First-principles data

[ωB97X-D3(BJ)] bimolecular gas-phase abstraction step Cl + CoH(PF₃)₄ → Co(PF₃)₄ + HCl: Co Hirshfeld charge (first product) = -0.24 e, d(Cl–H) of the new bond in the second product = 1.28 angstrom, BO_Mayer(Cl–H) of the new bond in product 2 = 0.99, Hirshfeld (stockholder) charge on the second product's Cl atom = -0.13 e